Simulation summary

At the HSE06 level, F substituting for N in SiC2N4 (space group Pn-3m) (1 in 16) shows a mean distance from the doped site to its nearest neighbour of 1.577 Å and a change in volume per atom of 0.989 %.
At the HSE06 level, the (10-10) face of SrThCl₆ (space group R-3) (7.8 Å thick layer) shows a calculated smallest direct gap of 5.791 eV.
At the MACE-MPA-0 (machine-learned potential) level, the (100) face of NiCu₂Al (space group I-4m2) (5.4 Å thick layer) shows a surface energy of 1.65 J/m2.
At the r2SCAN+D3(BJ) level, a Si substitutional on Ga in TlGaF₆ (space group R-3) (1 out of 4) shows a substitution energy of -2.38 eV.
According to r2SCAN, a neutral Zn vacancy in Cu₇Zn (space group Fm-3m) (32-atom host supercell) has a mean outward shift of the defect site's first shell of neighbours of -0.044 Å and a largest shift of a host atom of 0.044 Å.
At the PET-OMat-S (machine-learned potential) level, InCuHfSeS₂ (space group P2₁/m) shows a bulk modulus of 35 GPa.
At the HSE06 level, the (001) surface of TbNiAl2 (space group Cmcm) (3.4 Å film) shows a magnetic moment of 1.66 μB/atom.
At the LDA level, a Te substitutional on vanadium in 1T-VS₂ (11.1% Te doping) shows a density of states within about 0.4 eV of the Fermi level of 0.712 states/eV per atom, a net spin moment of the cell of 0.000 μB and a largest spin moment on one atom of 0.000 μB.